According to r²SCAN, hexagonal Ac3Os (P6_322, hexagonal) has a calculated band gap of 0.0 eV.
According to r2SCAN+U, orthorhombic CrV2O4 (Imma, orthorhombic) has a calculated band gap of 0.8 eV.